DFT results

PBEsol+DMFT run on La2Ni4AgSb3 (P-4m2) finished: theoretical band gap Eg = 0.00 eV
mBEEF run on tetragonal AlNiS2 (#122), (110) face, film 3.7 angstroms in thickness (remark: doubtful: it includes the strain energy of another functional's geometry) finished: surface energy per unit area = 0.29 J/m^2
DFT-HSE06 run on cubic SnAgMg (#216), (110) face, film 13.7 angstroms in thickness finished: D(E) averaged from about 0.2 eV below to about 0.2 eV above EF = 0.436 states/eV per atom
DFT (LDA) run on hexagonal AlCrTi4N2 (#187), neutral Al vacancy, supercell size: 32 atoms (remark: doubtful: the run may have ended in a false, metastable or unconverged electronic or spin state) finished: D(E) averaged from about 0.4 eV below to about 0.4 eV above EF = 1.094 states/eV per atom, cell spin magnetic moment = 0.000 μ_B, maximum site-projected spin moment = 0.000 μ_B
DFT-r2SCAN run on monoclinic Al3Ga8 (#12) finished: shortest interatomic distance d_min = 2.809 Å
optB88-vdW run on monoclinic BiRhSr (#11), (010) face, film 11.3 angstroms in thickness finished: D(E) averaged from about 0.2 eV below to about 0.2 eV above EF = 0.656 states/eV per atom
MS0 run on cubic IrNb3 (#223), substitutional Lu impurity at the Ir site, 25% Lu-doped finished: D(E) averaged from about 0.4 eV below to about 0.4 eV above EF = 0.836 states/eV per atom
DFT-r2SCAN run on In4Fe3RuGa4 (Imm2) (remark: doubtful: it includes the strain energy of another functional's geometry) finished: E_f = 0.19 eV per atom
DFT-PBEsol run on L12 Pd3Sn (Pm-3m), Ti substituting for Sn, 1 in 8 finished: ΔE_sub = -0.57 eV
DFT-PBEsol run on orthorhombic Au3Mn2 (#69), neutral Mn antisite on the Au site (14-fold site), 30-atom simulation cell, Mn-rich chemical potentials finished: defect formation energy = 0.94 eV
HSEsol run on ScTe2 (C2/m) finished: D(E) averaged from about 0.4 eV below to about 0.4 eV above EF = 0.269 states/eV per atom
DFT-r2SCAN run on tetragonal Mo4VGeSi2 (#140), (101) face, film 10.8 angstroms in thickness finished: D(E) averaged from about 0.2 eV below to about 0.2 eV above EF = 0.749 states/eV per atom
DFT-PBEsol run on PbInBa2P, slab cut parallel to the (010) plane, around 10 Å in thickness, indices relative to the ordered structure's axes (remark: doubtful: the gap is so narrow that the bands may be crossed or inverted) finished: theoretical band gap Eg = 0.11 eV
SG4 run on orthorhombic Ga3Sr2 (#43), (100) face, film 13.0 angstroms in thickness finished: D(E) averaged from about 0.2 eV below to about 0.2 eV above EF = 0.664 states/eV per atom
rev-vdW-DF2 run on rhombohedral Sn4AgPt2 (#166), substitutional Ga impurity at the Sn site (4-fold site), sublattice concentration 1/16 (remark: doubtful: it includes the strain energy of another functional's geometry) finished: ΔE_sub = -0.30 eV
DFT-r2SCAN run on tetragonal NiCs2Br5 (#107), (100) face, film 11.3 angstroms in thickness finished: magnetic moment = 0.12 μB per atom